Computed values

We ran r²SCAN on MgCu₂GeSe₄ in I4̄2m and found that its electron band mass is 0.09 m_e. We ran LAK on Na₂TlSbO₄ in I4̄2m and found that its electron band mass is 0.87 m_e. We ran PBEsol on Li₂TaNbO₆ in R3 (remark: doubtful) and found that its electron band mass is 1.20 m_e. When PdSe₂F₂ in P1̄ is calculated with r2SCAN+rVV10, the electron band mass is 1.20 m_e. When PbP2O6F2 in P-3 is calculated with LDA, the electron band mass is 1.50 m_e. When RbCaCl₃ in P4/mbm (in the unit cell of RbSrCl₃) is calculated with r²SCAN, the electron band mass is 0.44 m_e. When AlGaSe₂ in Cm is calculated with LDA (remark: doubtful), the electron band mass is 0.15 m_e. We ran PBEsol on cubic Ba₂BiTaO₆ (at a pressure of 10 GPa) and found that its electron band mass is 0.81 m_e. When OsO₄ in I4̄2m (at a pressure of 2 GPa) is calculated with rSCAN, the electron band mass is 1.78 m_e. We ran r²SCAN on CuC₂N₃ in Pnma (at a pressure of 8 GPa) (remark: doubtful) and found that its electron band mass is 0.66 m_e. We ran SCAN on Cs2GeClBr3 in Immm (-3% biaxial strain in the (001) plane) and found that its electron band mass is 0.16 m_e. When SrPdAs₂O₆ in R3m is calculated with r²SCAN, the electron band mass is 1.04 m_e. We ran MS-PBEl on Ge₂H₈N₂ in P2₁/c and found that its electron band mass is 0.68 m_e. In experiments on unstrained CdS (phase not stated), the electron mass is 0.204 m_e (300 K, zincblende and wurtzite not distinguished). We ran PBEsol on zinc-blende CdS in F4̄3m (+3% strain along [110], no Poisson relaxation) and found that its electron band mass is 0.11 m_e. We ran rVV10 on C₂₂H₂₄S₂ in P1̄ (at a pressure of 3 GPa) and found that its electron band mass is 5.45 m_e. When C₆H₁₁NSe₅ in P1 (at a pressure of 8 GPa) is calculated with r2SCAN+D3(BJ)-ATM, the electron band mass is 1.07 m_e. We ran PBEsol on SrIn₂O₄ in Ama2 (+0.75% isotropic strain within the (001) plane) and found that its electron band mass is 0.30 m_e. We ran r²SCAN on Cs₃LiPd₂H₄ in Amm2 and found that its electron band mass is 0.39 m_e. When RbAuF₆ in R3̄m is calculated with LDA (remark: doubtful), the electron band mass is 3.15 m_e. When Ga₃Al₅PAs₇ in Pm (under uniaxial strain of +1.6% in the [001] direction) is calculated with PBEsol, the electron band mass is 0.12 m_e. When Nb₂Re₂S₇Te in Pm (under uniaxial strain of +1.5% in the [010] direction) is calculated with HLE17 (remark: doubtful: the gap is so narrow that the bands may be inverted), the electron band mass is 3.83 m_e. When CaInAlSe₄ in I4̄ (-1% isotropic strain within the (100) plane) is calculated with OFR2, the electron band mass is 0.30 m_e. When K₂PtI₆ in P4/mnc is calculated with rSCAN (remark: doubtful), the electron band mass is 0.67 m_e. Experiment gives MoS2 (P63/mmc) an electron mass of 0.85 m_e (approximate, electron-doped surface layer, density of order 1e13 cm-2, ARPES). We ran rev-vdW-DF2 on 3R-MoS₂ in R3m (+6.75% shear deformation between [112̄0] and [0001]) (remark: doubtful) and found that its electron band mass is 0.64 m_e. We ran optPBE-vdW on Na2TlPSe4 in I-42m (on the lattice of Na2TlPS4) and found that its electron band mass is 1.61 m_e. We ran MS2 on Zn₂SSe in Cm and found that its electron band mass is 0.16 m_e. We ran r2SCAN+rVV10 on Sn2BiNbO6 in R3 (+3% uniaxial strain along [11-20]) (remark: doubtful) and found that its electron band mass is 1.03 m_e. When CaGaAsO in P63mc (+0.75% shear strain between [0001] and [1-100]) is calculated with LDA, the electron band mass is 0.12 m_e. We ran OFR2 on C₆H₂Br₂N₂O in P2₁2₁2₁ and found that its electron band mass is 4.70 m_e. When Sr₂Y₂O₅ in P4/mmm is calculated with PBEsol, the electron band mass is 0.37 m_e. When Mg₂SnSiN₄ in I4̄2m (at a pressure of 3 GPa) is calculated with optB88-vdW, the electron band mass is 0.26 m_e. We ran r2SCAN+D3(BJ) on C₂₂H₁₂N₂O₂S in P1̄ (at a pressure of 1.5 GPa) (remark: doubtful) and found that its electron band mass is 3.86 m_e.